Calculated properties

r2SCAN+rVV10 run on α-cristobalite SiO2(101) with 4.9 single silanols per nm², reaction O-H* + SiMe3(NEt2) → O-SiMe2(NEt2)* + CH4 (first ligand exchange), 1.63 nm² cell (remark: not checked against measurements) finished: adsorption energy of the reactant before it reacts (negative values mean binding) = -0.98 eV, reaction energy from separated reactants to separated products = -1.85 eV, overall reaction energy at the best site found, separated reactants to separated products = -2.09 eV, reaction energy to the adsorbed product state, referenced to the separated reactants, before desorption = -2.07 eV, energy needed to release the adsorbed product into the gas phase = 0.22 eV
PBE0-D3(BJ)//ωB97X-D3(BJ) run on the gas-phase dissociative ionization e⁻ + W(O)H2 → WH2 + O⁺ + 2 e⁻ (remark: not checked against measurements) finished: thermochemical onset at 0 K = 21.20 eV
rev-vdW-DF2 run on α-Al₂O₃(0001)-supported Zn_6 cluster (bare support), lowest total energy among the structures sampled, no cluster-surface reaction (remark: the same calculation in r2SCAN+rVV10 missed its lab check; the flat form isn't level) finished: energy released per atom when isolated adatoms aggregate into the cluster (positive if exothermic) = 0.33 eV, adatom detachment energy (one atom, final state an isolated adatom) = 0.72 eV, E_f/atom, referenced to the bulk metal = 0.46 eV, per-atom atomisation energy of the adsorbed cluster into gas-phase atoms, leaving the clean slab = 0.64 eV, fragmentation energy into adsorbed clusters of 4 and 2 atoms = 1.16 eV, fragmentation energy into adsorbed clusters of 3 and 3 atoms = 1.35 eV
r2SCAN meta-GGA run on amorphous indium zinc oxide with an atomic In:Zn ratio of 1:1, O atom (bonded to 3 In and 1 Zn; 2.79 Å from the defect) at an O vacancy (charge +2; the missing O was bonded to 4 In; nearest metals In at 2.3 Å, In at 2.3 Å, In at 2.3 Å, In at 2.5 Å and In at 3.3 Å) (remark: not checked against measurements; a learned potential made the glass; the structure isn't a minimum in HSE06; includes a lasting rearrangement of the glass; without the cell's charged background, about 0.2 eV higher per unit of positive charge; with the core hole its sign may differ) finished: initial-state contribution to the O 1s binding energy shift from the average over O atoms in the defect-free film = 0.18 eV, initial-state O 1s core-level binding energy shift relative to the same atom in the defect-free structure = 0.46 eV